DFT results

With ωB97M-V/SMD//B3LYP-D4, we obtain for TS1 for Ga–N cleavage by HBr in the GaN cluster model GaCl2(H2O)-NH2 in aqueous solution (3 further explicit waters, etchant at 1 mol/L, its parts already together, a path on which the metal first binds the new group; at this point: Ga-Br forms) a Wiberg index of the scissile Ga–N bond to the leaving group of 0.50, a partial charge on the central Ga from IAO population analysis of 0.96 e, an IAO partial charge of the leaving nitrogen atom of -0.78 e and a Wiberg bond index (WBI) for the incipient Ga–Br bond of 0.38.

Calculations on the first transition state in the aqueous cleavage of the Ga-N bond of Ga(OH)2(H2O)-NHGa(OH)2(H2O) (a cluster model of GaN) by two HF (3 further explicit waters, etchant at 1 mol/L, its parts already together, a path on which the metal first binds the new group; at this point: Ga-F forms and H transfer) with ωB97M-V/SMD//B3LYP-D4 yield a Wiberg index of the scissile Ga–N bond to the leaving group of 0.52, a partial charge on the central Ga from IAO population analysis of 1.34 e, an IAO partial charge of the leaving nitrogen atom of -0.96 e and a Wiberg bond index (WBI) for the incipient Ga–F bond of 0.15.